DFT results

Calculations on a missing O atom with 2 Y in place of 2 of its Hf neighbours near the interface of monoclinic HfO2(001) on amorphous SiO2 (distance to interface 1 = 0.2 Å, in m-HfO2) with TASK (remark: one site in one model; shallow levels aren't counted; the defect moves or rebonds away from this site) yield a stable charge with the Fermi level at the VBM of monoclinic HfO2 of 0.00 e and a stable charge with the Fermi level at the CBM of monoclinic HfO2 of -2 e.